r2SCAN gives Sc$_{2}$Ge$_{2}$O$_{5}$ (P-3m1, trigonal) a m$_{e}$* of 0.60 m_e.
MACE-MPA-0 (machine-learned potential) gives Hg2Cd3Se4Te (Imm2) a polycrystalline shear modulus in the Voigt-Reuss-Hill approximation of 13.24 GPa, a polycrystalline Young's modulus (Hill) of 35.58 GPa, a ν (Hill average) of 0.343, an isotropic aggregate V$_{P}$ of 3.000 km s⁻¹, a polycrystalline transverse sound velocity of 1.465 km s⁻¹ and a θ$_{D}$ from elastic constants of 154.7 K.
r2SCAN+SOC predicts that Zr$_{3}$Ti$_{3}$Ta$_{2}$N$_{2}$ (Fmmm, orthorhombic) (remark: doubtful: it includes the strain energy of another functional's geometry) has a ΔH$_{f}$ of -0.75 eV/atom.
optB88-vdW gives C7H5As (Pc) (remark: doubtful: it includes the strain energy of another functional's geometry) a ΔH$_{f}$ of 0.26 eV/atom.
BEEF-vdW predicts that HfTaAl (P6$_{3}$/mmc, hexagonal) (remark: without LO-TO splitting) has an ω$_{max}$(Γ) of 339 1/cm.
PBEsol gives Na$_{2}$AgF$_{3}$ (P-3m1, trigonal) (remark: without LO-TO splitting) an ω$_{max}$(Γ) of 364 1/cm.
r2SCAN predicts that CuHf (Pm-3m) has a cell volume per atom of 16.6 Å³ per atom.
PET-OMat-S (machine-learned potential) predicts that PbZn$_{5}$S$_{4}$Se$_{2}$ (P3m1, trigonal) has a cell volume per atom of 23.2 Å³ per atom.
LAK gives LiNaAl$_{2}$Se$_{4}$ (Fmm2, orthorhombic) a calculated energy band gap of 2.71 eV.
PBEsol gives CuMoF$_{6}$ (R-3, rhombohedral) a unit-cell edge length a of 5.073 Å, a length of lattice vector c of 14.05 Å, a ρ of 4.350 g/cm³ and an average nearest-neighbor distance ⟨d$_{NN}$⟩ of 1.936 Å.
HSE06 gives Ba$_{2}$TaTiO$_{6}$ (P4/mmm, tetragonal) a second-order elastic constant C$_{33}$ of 315.0 GPa, a second-order elastic constant C$_{44}$ of 107.3 GPa, a ν (Hill average) of 0.248, an isotropic aggregate V$_{P}$ of 6.635 km s⁻¹, a polycrystalline transverse sound velocity of 3.841 km s⁻¹ and a θ$_{D}$ from elastic constants of 537.6 K.
rev-vdW-DF2 predicts that BiAt$_{3}$ (R-3, rhombohedral) has a m$_{e}$* of 0.32 m_e.